DFT results

We ran PBE on monoclinic GeSiW [Cm, #8] (+1.6% uniaxial strain along [001]) and found that its density of states within about 0.4 eV of the Fermi level is 0.205 states/eV per atom.